Calculated properties

1. dimerized Si(100)-(2×1) with one terminal Si-F bond per dimer atom, etch step F2(g) → F (on a further Si and a further Si) + F (on the site's neighbour Si), with the surface's Si-Si parted (the first reaction of F2 near the C-Si back bond of (*Si)2(*SiF)CF; C in place of the reacting Si atom), simulation cell of 1.18 nm²: transition-state theory on r2SCAN+rVV10 (remark: this method missed its lab check on barriers; another bond may react more easily) log10(r/s⁻¹) for barrier crossing per vacant site from the gas at 1 Torr and 25 °C 4.5, log10(r/s⁻¹) for barrier crossing per vacant site from the gas at 1 Torr and 250 °C 4.0, log10(r/s⁻¹) for barrier crossing per vacant site from the gas at 1 Torr and 600 °C 3.8
2. amorphous SiO2 slab carrying 4.1 F atoms per nm² of surface, etch step (*O)SiF3 + CHF3(g) → *OCHF2 + SiF4(g) (CHF3 breaking the last Si-O back bond; once the site has reacted with 1 HF), reacting Si initially has nearest neighbors F at 1.56, 1.57 and 1.57 Å and O at 1.61 Å and loses its bond to the one at 1.61 Å, 1.45 nm² cell: transition-state theory on r2SCAN+rVV10 (remark: this method missed its lab check on barriers; one patch of a glass that a learned potential made; one site of one small amorphous model; the surface is metastable, as it has a lower form) log10(r/s⁻¹) for barrier crossing per vacant site from the gas at 1 Torr and 25 °C -35.6, log10(r/s⁻¹) for barrier crossing per vacant site from the gas at 1 Torr and 250 °C -20.0, log10(r/s⁻¹) for barrier crossing per vacant site from the gas at 1 Torr and 600 °C -11.5, log₁₀[k(25 °C)/s⁻¹] for reaction from the adsorbed complex -28.5, log₁₀[k(250 °C)/s⁻¹] for reaction from the adsorbed complex -11.2, log₁₀[k(600 °C)/s⁻¹] for reaction from the adsorbed complex -2.0
3. hydrogen-covered silicon (001) 2×1 surface, reaction Si2H6(g) + H* → Si2H5* + H2(g) (exchange with a surface group; the molecule's Si atom gives one of its own H atoms to the leaving group, and takes the surface's) at a surface Ge atom next to Si, A = 2.36 nm² per surface cell: transition-state theory on RPBE//r2SCAN+rVV10 (remark: not checked against measurements) log10(rate/s⁻¹) per free site from the gas at 1 Torr, 400 °C -13.7, log10(rate/s⁻¹) per free site from the gas at 1 Torr, 600 °C -9.6, log10(rate/s⁻¹) per free site from the gas at 1 Torr, 800 °C -7.0, log10(rate/s⁻¹) per free site from the gas at 1 Torr, 1000 °C -5.2
4. otherwise H-covered 4H-SiC(000-1), reaction SiHCl3(g) → SiHCl2* + Cl* (dissociative adsorption) at two neighbouring top atoms (bare C and bare C), 0.98 nm² cell: transition-state theory on HSE06-D3(BJ)//r2SCAN+rVV10 (remark: r2SCAN+rVV10 missed its lab check on barriers; a spin crossing wasn't calculated; its electronic state is in doubt) log10(rate/s⁻¹) per free site from the gas at 1 Torr, 1100 °C 0.9, log10(rate/s⁻¹) per free site from the gas at 1 Torr, 1350 °C 1.2, log10(rate/s⁻¹) per free site from the gas at 1 Torr, 1600 °C 1.4, lg(k/s⁻¹), adsorbed state → TS, at 1100 °C 9.5, lg(k/s⁻¹), adsorbed state → TS, at 1350 °C 9.9, lg(k/s⁻¹), adsorbed state → TS, at 1600 °C 10.2
5. β-Si3N4(0001) with 6.0 × 10¹⁴ NH2/cm² and 6.0 × 10¹⁴ NH/cm², etch step (*N)ZrF3 + HF(g) → *NH + ZrF4(g) (HF breaking the last Zr-N back bond; once the site has reacted with 2 HF; Zr in place of the reacting Si atom; the site also has a dative bond to *NH2), simulation cell of 1.50 nm²: transition-state theory on r2SCAN+rVV10 (remark: this method missed its lab check on barriers; the products lie above the transition state) log10(r/s⁻¹) for barrier crossing per vacant site from the gas at 1 Torr and 250 °C 0.8, log10(r/s⁻¹) for barrier crossing per vacant site from the gas at 1 Torr and 600 °C 1.4
6. H/Ge(111) at a coverage of one H on every top-layer Ge atom, etch step (*Ge)2GeF2 + HF(g) → (*Ge)GeF3 + *GeH (HF breaking the Ge-Ge back bond; once the site has reacted with 1 HF), simulation cell of 1.25 nm²: transition-state theory on RPBE//r2SCAN+rVV10 (remark: r2SCAN+rVV10 missed its lab check on barriers) log10(r/s⁻¹) for barrier crossing per vacant site from the gas at 1 Torr and 25 °C -22.5, log10(r/s⁻¹) for barrier crossing per vacant site from the gas at 1 Torr and 250 °C -11.6, log10(r/s⁻¹) for barrier crossing per vacant site from the gas at 1 Torr and 600 °C -5.8, log₁₀[k(25 °C)/s⁻¹] for reaction from the adsorbed complex -15.0